Simulation summary

When NaIn₂NpCl₆ [C2/m] is calculated with r²SCAN+rVV10, the mean electron effective mass is 1.80 m_e.

We ran hybrid DFT (HSE06) on InGeF₃ [P2₁/m] and found that its calculated least direct gap is 3.77 eV and its calculated band gap with spin-orbit coupling is 3.52 eV.

When MgPd₁₄Zn [P4/mmm] is calculated with DFT (r2SCAN), the states at the Fermi level per eV per atom of its element (Pd 4d) is 1.35 and the states at the Fermi level per eV per atom of its element (Zn 3d) is 0.005.

We ran r²SCAN+rVV10 on Tl3Y3PaS8 [R-3m] and found that its formation energy is -1.75 eV/atom.